Within rVV10, BrC3F3N2S3 in P2_1/m is found to have a volume of 17.7 Å³/atom.
Rh2ScTe2Yb in P-4m2 was studied in r2SCAN-L, where its volume equals 21.8 Å³/atom.
CoLiSiZr in F-43m was studied in PBEsol, where its volume equals 13.0 Å³/atom.
Within PET-MAD-S 1.6 (machine-learned potential), AsIn2P in P-4m2 is found to have a volume of 27.0 Å³/atom.
Within PBEsol, Cs2HI in P4/mbm (+0.5% biaxial strain parallel to (001)) is found to have a volume of 40.8 Å³/atom.
Bi2CuLiO2S2 in P-4m2 was studied in r2SCAN+D3(BJ), where its volume equals 15.8 Å³/atom.
Within HSE06, Ge2MgRh2Y in P-3m1 is found to have a volume of 17.3 Å³/atom.
Au5BiSn4 in P3m1 was studied in PBEsol, where its volume equals 23.6 Å³/atom.